First-principles data

Crystal & Space group & Theory & Cell volume per atom [Å^3/atom] \\
\hline
In$_{3}$Ga$_{2}$P$_{2}$Sb$_{3}$ & R3m & MACE-MPA-0+D3(BJ) (machine-learned potential) & 28.6 \\
In2GaAlSb3P & P1 & PBEsol & 29.0 \\